Computed values

| compound | symmetry | functional | E_above_hull [meV/atom] | atomisation energy per atom [eV/atom] | ρ [g cm⁻³] |
|---|---|---|---|---|---|
| monoclinic Sr2Ag(BO3)2 | #12 | r2SCAN meta-GGA | 13 | 5.76 | 4.80 |